rocksalt MgO with 6 Mg replaced by Be in a supercell of 16 formula units, one special quasirandom structure, stress-free, space group P1 by r²SCAN+rVV10 (remark: not checked against measurements; the rock-salt cell is probably only metastable; the rock-salt cell is far from its ideal form) => mean bond length of Mg 2.041 Å, shortest bond of Mg 1.916 Å, effective coordination number of Mg 5, largest displacement of Mg from its ideal site 0.51 Å, mean bond length of Be 1.601 Å, shortest bond of Be 1.475 Å
rocksalt MgO with 1 Mg replaced by Ba in a supercell of 16 formula units, stress-free, space group Im-3m by r²SCAN+rVV10 (remark: not checked against measurements) => mean bond length of Mg 2.130 Å, shortest bond of Mg 1.918 Å, effective coordination number of Mg 5.8, largest displacement of Mg from its ideal site 0.08 Å, mean bond length of Ba 2.397 Å, shortest bond of Ba 2.397 Å
coherent, periodic multilayer of rock-salt-type MgO and BeO with layers parallel to (001), 4 and 2 cation planes in turn, stress-free, space group Pmn21 by r²SCAN+rVV10 (remark: not checked against measurements; the rock-salt cell is probably only metastable) => mean bond length of Mg 2.088 Å, shortest bond of Mg 1.950 Å, effective coordination number of Mg 5.9, largest displacement of Mg from its ideal site 0.31 Å, mean bond length of Be 1.653 Å, shortest bond of Be 1.610 Å
rutile TiO2 with 1 Mg for Ti and 1 O vacancy in 8 formula units, lowest arrangement found, (110) film clamped to the lattice of IrO2, space group Cm by r²SCAN+rVV10 (remark: not checked against measurements; for one orientation of the dopants) => mean bond length of Mg 1.991 Å, shortest bond of Mg 1.932 Å, effective coordination number of Mg 4.8, largest displacement of Mg from its ideal site 0.20 Å, mean bond length of Ti 1.922 Å, shortest bond of Ti 1.764 Å